| Crystal | Symmetry | experimental value | Theory | net magnetic moment μ [μB per atom] |
|---|---|---|---|---|
| KCu(CO$_{3}$)F | No. 26 | - | r2SCAN meta-GGA | 0.00 |
| Ba4HfRu3O12 | R-3m | - | r2SCAN meta-GGA | 0.00 |
| Cr5Ge3 | I4/mcm | - | r2SCAN meta-GGA | 0.00 |
| CrSiAsO | No. 129 | - | r2SCAN meta-GGA | 0.00 |
| CaCo2As2 | I4/mmm | - | r2SCAN meta-GGA | 0.33 |
| cubic lanthanum titanium trioxide | No. 221 | LaTiO3 (phase not stated): saturation moment per atom = 0.0014 μB (4.2 K, weak ferromagnet) | r²SCAN+U | 0.19 |